Computed values

process SnF2Cl(g) + e⁻ → SnFCl(g) + F⁺(g) + 2e⁻ / PBE0-D3(BJ)//ωB97X-D3(BJ) (remark: not checked against measurements) / thermochemical reaction threshold ΔE(0 K): 20.15 eV
the gas-phase dissociative electron attachment e⁻ + Si(iBu)F2 → Si(iBu)F + F⁻ / CCSD(T)//ωB97X-D3(BJ) (remark: not checked against measurements) / thermochemical reaction threshold ΔE(0 K): 1.81 eV
gas-phase dissociative electron attachment e⁻ + InCl3(OMe2) → InCl3⁻ + Me2O / PBE0-D3(BJ)//ωB97X-D3(BJ) (remark: not checked against measurements) / thermochemical reaction threshold ΔE(0 K): -1.48 eV
the gas-phase dissociative ionization e⁻ + AlF3(SMe2) → AlF2(SMe2)⁺ + F + 2 e⁻ / PBE0-D3(BJ)//ωB97X-D3(BJ) (remark: not checked against measurements) / thermochemical reaction threshold ΔE(0 K): 12.94 eV